Calculated properties

crystal, case, theory, remark, IR band intensity per simulation cell (electric field along the surface normal) [km/mol]
"SiO2 (amorphous, surface OH: 4.1 nm⁻²)", "band of the antisymmetric Hf-Cl stretch of Cl bonded to Hf (one mode per cell) at the reacting site after the step O-H* + HfCl4 → O-HfCl3* + HCl, slab model with a cell area of 1.5 nm²", PBEsol, "not checked against measurements; one small patch, and a learned potential made the glass; the product may have lower forms; less sure, as it couples to atoms that were held", 2.7